Crystal & Case & Method & Remark & ⁶⁷Zn quadrupole coupling constant (C_Q) [MHz] & EFG asymmetry parameter η \\
\hline
amorphous InGaZnO4 (cooled at 3 K/ps) & Zn atom (neighbours O at 1.96, 2.02 and 2.03 Å; H at 1.61 Å; nearest metal Zn at 2.65 Å; 1.61 Å from the defect) at an O vacancy holding one H (charge -1; as H on metal; the missing O was bonded to 2 In, 1 Ga and 1 Zn; nearest metals In at 1.3 Å, In at 2.1 Å, Ga at 2.3 Å, Zn at 2.7 Å and Ga at 3.4 Å) & HSE06 on r2SCAN geometries & such values missed their lab check; a learned potential made the glass; metals trap two of the electrons, and in HSE06 such forms are almost never as stable as charge +1 & -14.9 & 0.22 \\